Pd$_{2}$CrSe$_{4}$ in C2/m | r2SCAN meta-GGA | maximum atomic magnetic moment μ$_{max}$: 2.86 μ_B | volume magnetization μ$_{0M}$: 0.00 T | Fermi-level spin polarization magnitude: 0.00 % | energy of the lowest non-ferromagnetic order relative to the ferromagnetic state: -6 meV per magnetic atom
Ti$_{2}$Co$_{6}$C in Fm-3m | r2SCAN meta-GGA | maximum atomic magnetic moment μ$_{max}$: 0.56 μ_B | volume magnetization μ$_{0M}$: 0.25 T | Fermi-level spin polarization magnitude: 86 %
ThAl in Cmcm | r2SCAN meta-GGA | maximum atomic magnetic moment μ$_{max}$: 0.15 μ_B | volume magnetization μ$_{0M}$: 0.00 T | Fermi-level spin polarization magnitude: 0.00 % | energy of the lowest non-ferromagnetic order relative to the ferromagnetic state: -6 meV per magnetic atom
CsO3 in P21/c | HSE06 hybrid DFT (remark: the magnetic order is undecided) | maximum atomic magnetic moment μ$_{max}$: 0.30 μ_B | volume magnetization μ$_{0M}$: 0.00 T | energy of the lowest non-ferromagnetic order relative to the ferromagnetic state: 0.0 meV per magnetic atom
ZnNiFe$_{4}$O$_{8}$ in F-43m | r2SCAN+U | maximum atomic magnetic moment μ$_{max}$: 4.02 μ_B | volume magnetization μ$_{0M}$: 1.39 T | energy of the lowest non-ferromagnetic order relative to the ferromagnetic state: -35 meV per magnetic atom; vs expt.: ZnNiFe4O8 (Fd-3m): saturation magnetisation = 0.37 T (Ferroxcube ferrite, nominal composition)
Sm$_{6}$OsO$_{12}$ in R-3 | r2SCAN meta-GGA (remark: 4f moments left out; the magnetic order is undecided) | maximum atomic magnetic moment μ$_{max}$: 0.91 μ_B | volume magnetization μ$_{0M}$: 0.08 T | energy of the lowest non-ferromagnetic order relative to the ferromagnetic state: 0.0 meV per magnetic atom
Ag$_{2}$FeSiS$_{4}$ in Pmn2$_{1}$ | r2SCAN meta-GGA | maximum atomic magnetic moment μ$_{max}$: 3.25 μ_B | volume magnetization μ$_{0M}$: 0.00 T | energy of the lowest non-ferromagnetic order relative to the ferromagnetic state: -6 meV per magnetic atom
YPdF$_{6}$ in P-1 | r2SCAN+rVV10 | maximum atomic magnetic moment μ$_{max}$: 0.62 μ_B | volume magnetization μ$_{0M}$: 0.00 T | energy of the lowest non-ferromagnetic order relative to the ferromagnetic state: -2 meV per magnetic atom
La-123 (La-123) | r2SCAN meta-GGA | maximum atomic magnetic moment μ$_{max}$: 0.43 μ_B | volume magnetization μ$_{0M}$: 0.00 T | Fermi-level spin polarization magnitude: 0.00 % | energy of the lowest non-ferromagnetic order relative to the ferromagnetic state: -27.9 meV per magnetic atom
PuB$_{2}$C in R-3m | r2SCAN meta-GGA (remark: the magnetic order is undecided) | maximum atomic magnetic moment μ$_{max}$: 4.49 μ_B | volume magnetization μ$_{0M}$: 0.44 T | Fermi-level spin polarization magnitude: 34 % | energy of the lowest non-ferromagnetic order relative to the ferromagnetic state: -42 meV per magnetic atom
MgIrBr$_{6}$ in C2 | r2SCAN meta-GGA | maximum atomic magnetic moment μ$_{max}$: 0.46 μ_B | volume magnetization μ$_{0M}$: 0.05 T | energy of the lowest non-ferromagnetic order relative to the ferromagnetic state: 6 meV per magnetic atom
olivine MgCoSiO$_{4}$ | r2SCAN+U | maximum atomic magnetic moment μ$_{max}$: 2.62 μ_B | volume magnetization μ$_{0M}$: 0.00 T | energy of the lowest non-ferromagnetic order relative to the ferromagnetic state: -11 meV per magnetic atom